First-principles data

[LAK on r2SCAN geometries] a-InGaZnO (In:Ga:Zn = 1:1:2), O atom (bonded to 1 In, 1 Ga and 2 Zn; 3.56 Å from the defect) at interstitial H (charge -1; as a hydroxyl; nearest metals Zn at 2.4 Å, In at 2.6 Å, In at 2.7 Å, Ga at 2.9 Å and Zn at 2.9 Å) (remark: such values missed their lab check; a learned potential made the glass; it may ionize in a larger cell; metals trap two of the electrons, and in HSE06 such forms are almost never as stable as charge +1; includes a lasting rearrangement of the glass): NQCC C_Q for ¹⁷O = -1.56 MHz
[rev-vdW-DF2] adsorbate-free Co(0001) surface, ordered monolayer of the thiol C11H25NS (R-SH → RS* + ½ H2, R = 11-aminoundecyl), surface density 4.76 molecules per nm², 1 in each cell (remark: this kind of calculation missed its lab check): monolayer thickness (top atom of the uncoated surface to top atom of the molecules, excluding H) = 14.0 angstrom
[HSE06 hybrid DFT] alpha-Al2O3 in #167, nearest-neighbor Zn_Al–Hf_Al pair, charge -1, spin 1/2, about C1 symmetry, nucleus: Hf with 6 O at 1.96 to 2.20 Å, part of the defect and with the most spin (remark: hardly checked against measurements for such a metal; the orbital term is left out, and may be large; the isotropic part lacks core polarization): A_iso(¹⁷⁷Hf) = -89.7 MHz, axial part (A∥ − A_iso)/2 of the ¹⁷⁷Hf hyperfine tensor = -19.8 MHz
[r2SCAN+rVV10] α-cristobalite SiO2(101) at a hydroxyl coverage of 4.9 nm⁻² (one OH per silanol Si), reaction O-Pd(acac)* + N2H4 → O-Pd(NHNH2)* + Hacac (co-reactant's ligand exchange; following O-H* + Pd(acac)2 → O-Pd(acac)* + Hacac; the grafted Pd is bonded to one O and one OH of the surface), 1.63 nm² supercell: saddle-point distance R(H···O) of the bond formed in the reaction = 1.03 angstrom, saddle-point distance R(Pd···N) of the bond formed in the reaction = 1.98 angstrom, TS bond length of the scissile N-H bond = 1.78 angstrom, interatomic Pd-O distance at the TS for the shorter of two bonds that break = 2.06 angstrom, transition-state Pd-O bond length, longer of the two bonds broken = 2.10 angstrom
[ωB97X-D3(BJ)] the transition state of the gas-phase protolysis Rh(EtCp)(CO)2 + N2H4 → Rh(NH2NH)(CO)2 + EtCpH, singlet path; EtCpH: 1-ethylcyclopentadiene: bond-breaking Rh···C distance = 2.42 angstrom, order of the breaking rhodium-carbon bond from Mayer analysis = 0.54, bond-breaking H···N distance = 1.60 angstrom, order of the breaking hydrogen-nitrogen bond from Mayer analysis = 0.18, bond-forming Rh···N distance = 2.04 angstrom, Mayer bond order of the forming Rh-N bond = 0.65
[rev-vdW-DF2] HF* on F-precovered Ru(0001), 11.8 F nm⁻², surface cell area 1.02 nm² (remark: this method missed its lab check on clean surfaces; an adsorbed state may be short-lived): adsorption energy ΔE_ads (exothermic negative) = -0.66 eV
[GGA-PBEsol] Cl substituting for Cu at the (112)[1-10] symmetric tilt grain boundary in θ-CuAl2, one solute atom per 0.83 nm² (remark: not checked against measurements; the solute relaxes over 1 Å off that site): segregation energy from its most stable form, off the lattice sites beside an empty Cu site, in bulk CuAl2 (negative if bound) (most stable site) = -1.55 eV
[RPBE at r2SCAN's lattice] zinc-blende SiGe, nearest-neighbor O_i–Sb_Si pair, ordered alloy host, Cs-symmetric defect with charge -1: mean O–Si distance over 2 neighbors of the defect O atom in a 64-site cell with one k-point = 1.772 angstrom
[r2SCAN ΔSCF on r2SCAN+rVV10 geometries] OH-terminated 4H-SiC(0001) (one OH per surface Si atom), C atom (in CHF2; bonded to H and 2 F, and to O of the surface) of reacted CF2 (turned into CHF2 (with H from the slab, on O)), surface concentration Γ = 1.02 nm⁻² (remark: not checked against measurements; an idealized termination; other products may be lower): ΔE_B(C 1s) relative to C bound to 2 F in CF2(g) = -2.42 eV, initial-state part of BE(C 1s) − BE(1s of C bonded to 2 F in CF2 gas) = 0.15 eV, screening contribution to the C 1s binding energy shift with respect to C bound to 2 F atoms in gaseous CF2 = -2.57 eV
[rev-vdW-DF2] reaction Al(dmap)Cl* → Al(dmap)* + Cl* on Al-terminated NiAl(100), dmap: 1-dimethylamino-2-propoxide: d(Al–Cl) at the transition state for the bond being cleaved = 3.56 angstrom, ν_imag of the transition state (magnitude, slab frozen) = 47 cm-1, zero-point energy correction to the forward activation energy = -0.01 eV
[HSE06 hybrid DFT] substitutional S at the C site near the interface between SiO2 and the polar faces of 4H-SiC, in 4H-SiC, 1.2 Å from Si-face SiO2/4H-SiC(0001) interface 1, site coordinated by 4 Si (remark: one site in one model; a metastable level; this method missed its lab check): E_opt(+1 → +2) above E_V of 4H-SiC = 1.23 eV, reorganisation energy released in charge state +2 after vertical charge transition from +1 = 1.34 eV, mass-weighted structural difference between the equilibrium geometries in charge states +2 and +1 = 2.6 amu^½ Å
[TASK] Ga on Si's site near the interface of amorphous SiO2 on amorphous InGaZnO4 (model 2), 5.7 Å into the amorphous SiO2 from interface 1, at a site bonded to 4 O (remark: one site in one model; one charge is only metastable; the same calculation in HSE06 missed its lab check): (0/-1) charge transition level above the a-InGaZnO4 VBM = -0.45 eV
[HSE06 hybrid DFT] AlN, nearest-neighbor Li_Al–Hf_Al pair, charge 0, spin 1/2, about C1 symmetry, nucleus: Al with 4 N at 1.87 to 1.89 Å, 1.89 Å from the atom with the most spin, the lower in isotropic coupling's size of 2 such (remark: the isotropic part lacks core polarization): aluminum-27 A-tensor principal value closest to zero = -25.3 MHz, principal ²⁷Al hyperfine coupling of second-largest magnitude = -28.4 MHz, principal ²⁷Al hyperfine coupling of largest magnitude = -29.2 MHz
[r2SCAN-D4/SMD//B3LYP-D4] SiF2–NH linkage (Si–N) in the cyclic silicon nitride cluster SiF2NH(SiH2NH) cleaved by HF together with H3O⁺ in aqueous solution, microsolvated by 3 additional H2O, c(preassociated etchant) = 1 mol/L, associative path (remark: this method missed its lab check; the change with temperature is unreliable; rough, as its top isn't a saddle; ωB97M-V's Si-N barriers are far below those from measured etch rates): per-bond log10 TST rate (rate in s⁻¹) for 1 M preassociated etchant at T = 80 °C = 7.1
[r2SCAN+rVV10//rev-vdW-DF2] H2* on Rh(211) at an acac precoverage of 2.2 nm⁻², 1.78 nm² cell, acac: acetylacetonate (remark: the same calculation in rev-vdW-DF2 missed its lab check on clean surfaces; it may split as it lands; the slab's lower magnetic state isn't used; the clean surface's cell may differ in width): E_ads − E_ads(clean surface), positive if weaker = 0.44 eV
[LC-ωPBE-D3(BJ)/SMD//B3LYP-D4] breaking of the Si–N bond of SiF2-NH by a water molecule with the aid of H3PO4 in aqueous medium (silicon nitride modeled as the ring cluster SiF2NH(SiH2NH)2), 3 extra explicit H2O, [etchant] = 1 M, associative pathway (remark: this method missed its lab check; the change with temperature is unreliable; ωB97M-V's Si-N barriers are far below those from measured etch rates): log10 of the reaction rate per bond in 1/s from the Eyring equation at 80 °C with 1 M etchant = 0.9, log10 of the reaction rate per bond in 1/s from the Eyring equation at 160 °C with 1 M etchant = 3.1
[harmonic transition-state theory on optB88-vdW//rev-vdW-DF2] NH3* → NH2* + H* on Mo(110) precovered with 6.2 I/nm², surface cell area 1.12 nm² (remark: the same calculation in rev-vdW-DF2 missed its lab check on clean surfaces' barriers; any barrier to entering the layer is left out): log₁₀ of the reaction probability per gas-surface collision at 300 °C, without blocking by the layer = -4.0
[r2SCAN meta-GGA] Zn-Ge co-doped wurtzite AlN with 4.17% Zn and 4.17% Ge on the cation sites, stress-free, single Al44Zn2Ge2N48 special quasirandom structure, collective polarization reversal through the hexagonal-BN-like intermediate (remark: not checked against measurements): energy barrier to polarisation reversal, ΔE_b = 264.4 meV per formula unit, energy of the switched state relative to the initial state, with the dopant sites unchanged = 1.8 meV per formula unit, spontaneous polarisation along c, taken as half the switched charge = 135.1 μC/cm²
[r2SCAN-D4//ωB97X-D3(BJ)] gas-phase abstraction Pt(CH3)3Cp + CH3 → Pt(CH2)(CH3)2Cp + CH4 (remark: the same calculation in ωB97M-V missed its lab check on activation energies): activation enthalpy at 298 K relative to the separated reactants on the doublet surface = 30.6 kJ/mol
[r2SCAN meta-GGA] a-InGaZnO (In:Ga:Zn = 1:3:2), Zn atom (bonded to 5 O; 2.34 Å from the defect) at interstitial H (charge +1; as a hydroxyl; nearest metals Zn at 2.3 Å, In at 2.6 Å, Ga at 2.8 Å, Zn at 2.9 Å and Ga at 2.9 Å) (remark: such values missed their lab check; a learned potential made the glass; includes a lasting rearrangement of the glass): nuclear quadrupole coupling constant C_Q of ⁶⁷Zn = 16.6 MHz, asymmetry parameter η of the electric field gradient tensor = 0.53
[r2SCAN meta-GGA] m-ZrO2, nearest-neighbor Y_Zr–La_Zr pair, most stable geometry for each charge state (remark: the pair may not be bound; not checked against measurements): charge-state -2 relaxation volume, Fermi level pinned to the valence band edge = 21.7 Å^3, V_rel (q = -2, E_F = CBM) = 21.5 Å^3, change in formation energy per unit tensile biaxial strain in the (001) plane for charge state -2 with the Fermi level at the valence band maximum = -391 meV/%, dE^f/dε under [100] uniaxial tension, charge state -2, E_F = E_V = -172 meV/%
[HSE06 on r2SCAN geometries] amorphous In-Zn oxide (In:Zn = 2:1), O atom (bonded to 1 In and 2 Zn; 3.78 Å from the defect) at interstitial H (charge +1; as a hydroxyl; nearest metals Zn at 2.3 Å, In at 2.6 Å, In at 2.7 Å, In at 2.7 Å and In at 2.8 Å) (remark: such values missed their lab check; a learned potential made the glass; the structure isn't a minimum in HSE06): NQCC C_Q for ¹⁷O = 4.64 MHz
[HSE06 on r2SCAN geometries] amorphous In-Zn oxide (In:Zn = 1:2), H atom (neighbours Zn at 1.67 Å (which has 3 O), In at 2.04 Å (5 O); nearest O at 2.61 and 2.73 Å) at an O vacancy holding one H (charge -1; as H on metal; the missing O was bonded to 3 In and 1 Zn; nearest metals In at 2.2 Å, In at 2.2 Å, Zn at 2.3 Å, In at 2.3 Å and In at 3.1 Å) (remark: such values missed their lab check, which had only other elements; a learned potential made the glass; it may ionize in a larger cell; metals trap two of the electrons, and in HSE06 such forms are almost never as stable as charge +1): ²H quadrupole coupling constant C_Q = 0.063 MHz, asymmetry parameter η of the electric field gradient tensor = 0.17
[TASK on r2SCAN+rVV10 geometries] MFM capacitor of tetragonal (P4mm) PbZr0.5Ti0.5O3 (001) with its TiC(001) top and bottom electrodes shorted, 17 cation planes thick, ending in (Zr,Ti)O2, ordered alloy, rock-salt TiC strained to fit the film, abrupt single-domain model (remark: the same calculation in r2SCAN+rVV10 missed its lab check; the electrode is strained by up to 7.7%; carriers spilled into the film in r2SCAN+rVV10, so barriers and fields reflect a pinned band edge, not the interface; includes any change in the interface's bonding): switching-induced shift of the electron injection barrier (P away from minus toward the electrode) = 1.51 eV